First-principles data

| Crystal | Space group | Case | Theory | Result |
|---|---|---|---|---|
| SrCaAg4Al4 | #74 | - | PBEsol | energy of formation -0.3 eV per atom |
| V2ReMoS8 | #25 | neutral O interstitial, supercell of 24 atoms | r2SCAN+rVV10 | density of states within about 0.4 eV of the Fermi level 0.310 states/eV per atom |
| HfRu2In | #123 | - | HSE06 | density of states within about 0.4 eV of the Fermi level 0.409 states/eV per atom |
| CdZn3S3Se | #8 | - | PBEsol | energy of formation -0.7 eV per atom |